First-principles data

When As3 La8 P1 Se4 (C2) is calculated with PBEsol, the average volume per atom is 27.7 Å3/atom.
We ran MACE-MPA-0 (machine-learned potential) on Cd1 Hg2 Te4 Zn1 (P-42m) and found that its heat of formation is -0.33 eV atom⁻¹.
We ran HSEsol on the (100) surface of Pb2HfRuO6 (I4/m) (8.5 Å film) and found that its total magnetic moment per atom is 0.20 μB per atom.
When the (0 1 0) facet of Cs2 F4 O2 Os1 (C2/m) (slab thickness = 9.5 Å) is calculated with PBEsol, the VBM depth below vacuum is 4.79 eV.
We ran r²SCAN+SOC on Ti2 W1 (I4/mmm) and found that its DOS within ~0.2 eV of E_F is 1.599 states/eV per atom and its average band velocity magnitude at E_F is 2.602 10⁵ m/s.
We ran r2SCAN on a cadmium atom occupying an indium lattice site (next to 2 Hg and 4 Te) in Hg1 In2 Te2 (P-1) (1 of 12 replaced) and found that its a is 4.312 angstrom, its lattice parameter b is 6.139 angstrom, its lattice constant c is 11.74 angstrom, its avg. dopant–NN distance (6 neighbors) is 2.983 angstrom and its change in average atomic volume is -0.238 %.
When Co4 Ir1 Ni3 (P3m1) is calculated with MACE-MPA-0 (machine-learned potential), the single-crystal elastic constant C44 is 85.42 GPa, the Hill-averaged Poisson ratio is 0.304, the polycrystalline longitudinal sound velocity is 5.802 km/s, the transverse sound velocity v_t of the polycrystalline aggregate is 3.080 km/s and the Debye temperature from elastic constants is 451.9 K.
When an ultrathin sheet of Ga2 S1 Te1 (C2/m) (number of layers: 1) is calculated with HSE06+D3, the effective mass of electrons is 0.21 m0.
When Ti6PtSn (Pm-3) is calculated with BEEF-vdW, the DOS within ~0.4 eV of E_F is 1.233 states/eV per atom.
When a neutral sulfur-site vacancy (site 1 of 2) in La4 Pt1 S2 Se1 (P2/m) (relative to the pure elements, supercell of 32 atoms) is calculated with MACE-MPA-0 (machine-learned potential), the defect formation enthalpy ΔH_f is 4.76 eV.
We ran r2SCAN on Cr2 Ga1 Se4 (Fd-3m) and found that its DOS within ~0.4 eV of E_F is 0.325 states/eV per atom, its spin polarisation of the electronic states near the Fermi level is 48.09 % and its highest spin moment of any atom is 3.320 μB.
We ran rev-vdW-DF2 on the (11-20) surface of TlCdSbBr6 (P312) (3.6 Å film) and found that its VBM depth below vacuum is 6.51 eV.